DFT results

| crystal | space group | case | functional | remark | result |
|---|---|---|---|---|---|
| KSrPtIrO<sub>6</sub> | P2<sub>1</sub>/m | - | r²SCAN | - | ΔE<sub>f</sub> -1.39 eV per atom |
| Ca<sub>15</sub>Ti<sub>15</sub>Ru<sub>2</sub>O<sub>48</sub> | P1 | - | r²SCAN | - | highest magnetic moment on any atom 2.68 μ_B; magnetization 0.00 T; energy by which FM order is favored over the best competing order -2 meV per magnetic atom |
| Ce<sub>4</sub>Bi<sub>2</sub>O | I4/mmm | - | r2SCAN+rVV10 | - | ΔE<sub>f</sub> -1.50 eV per atom |
| Co<sub>2</sub>Sc<sub>3</sub>AlO<sub>8</sub> | P4<sub>3</sub>32 | - | r2SCAN+U | the magnetic order is undecided | highest magnetic moment on any atom 2.55 μ_B; magnetization 0.00 T; energy by which FM order is favored over the best competing order -4 meV per magnetic atom |
| CsSrRu<sub>4</sub>Ge<sub>2</sub>As<sub>2</sub> | P4/mmm | - | r²SCAN | - | mass per unit volume 6.95 g/cm³; cohesive energy 4.65 eV per atom; Fermi-level density of states 0.381 per eV per atom |
| Zn16Sn15TeO48 | P1 | - | r2SCANh | - | calculated electronic band gap 1.69 eV |
| NaNbTe2 | P-6m2 | temperature: 300, doping: 20 | r²SCAN | - | n-type Fermi surface complexity factor N<sub>v</sub>*K* at 10²⁰ cm⁻³ and 300 K 5.8; thermoelectric power factor (PF) anisotropy ratio, best/worst axis, with electron doping optimized for the best axis (T = 300 K) 1.8; N<sub>v</sub>*K* for holes (p = 10²⁰ cm⁻³, T = 300 K) 2.1; p-type power factor anisotropy at room temperature (best-axis peak over worst-axis value at the same doping) 1.3 |
| CuIr2O6 | P321 | - | r²SCAN | - | compression modulus 250 GPa |
| TiGe2O6 | C2/c | - | DD-RSH-CAM with spin-orbit coupling | - | calculated DD-RSH-CAM E<sub>g</sub>(min. direct) − E<sub>g</sub>(fundamental) 0.08 eV |
| LuMgCu | P-62m | - | r²SCAN | - | mass per unit volume 7.26 g/cm³; energy relative to competing phases 15 meV per atom; cohesive energy 3.50 eV per atom; Fermi-level density of states 0.74 per eV per atom |
| orthorhombic Y2W3O12 | Pbcn | - | DD-r2SCANH with spin-orbit coupling | - | calculated electronic band gap 8.40 eV |
| Cs<sub>2</sub>BiInS<sub>4</sub> | P2/c | (010) slab | r2SCAN+rVV10 | - | surface energy σ 0.30 J/m^2 |
| Sr<sub>6</sub>AlZr<sub>2</sub>Ge<sub>2</sub>TaO<sub>18</sub> | I4/m | - | r²SCAN | - | calculated electronic band gap 4.31 eV |
| Hf(SeO<sub>3</sub>)<sub>2</sub> | Pa-3 | - | r2SCAN+rVV10 | - | elastic shear modulus 8 GPa; Young's modulus 24 GPa |
| AgHg<sub>2</sub>BS<sub>4</sub> | Pmn2<sub>1</sub> | - | HSE06 | - | calculated smallest valence-to-conduction band separation at the same k-point 1.64 eV |
| W2ReRh3 | Pmma | - | r²SCAN | - | average volume per atom 14.4 A^3/atom |
| CoIr<sub>2</sub> | P-3m1 | - | r²SCAN | - | ΔE<sub>f</sub> 0.04 eV per atom |
| Co<sub>2</sub>AlB<sub>2</sub> | Cmmm | - | r²SCAN | - | highest magnetic moment on any atom 0.54 μ_B; magnetization 0.00 T; spin polarization ratio at the Fermi energy (absolute value) 0.00 %; energy by which FM order is favored over the best competing order -7 meV per magnetic atom |
| NiCuGe | P63/mmc | (11-20) surface, no spin | r²SCAN | - | E<sub>vac</sub> − E<sub>F</sub> 4.83 eV |
| Mg<sub>2</sub>Sc<sub>2</sub>SbN<sub>5</sub> | P-1 | - | HSE06 | - | calculated electronic band gap 2.91 eV |
| Ni11CuB12 | Cm | (100) surface, treated as non-magnetic | r²SCAN | - | surface energy σ 1.73 J/m^2 |
| Lu<sub>3</sub>Ru<sub>4</sub>Ge<sub>13</sub> | Pm-3n | (100) slab | r²SCAN | - | surface energy σ 1.23 J/m^2 |
| GeTa<sub>10</sub>Mo<sub>6</sub>Se<sub>31</sub> | R3m | - | r2SCAN+rVV10 | the magnetic order is undecided | net magnetization 0.00 Bohr magnetons per atom |
| CoGaSn | R-3m | (01-18) slab, without spin polarization | r²SCAN | - | E<sub>vac</sub> − E<sub>F</sub> 4.50 eV |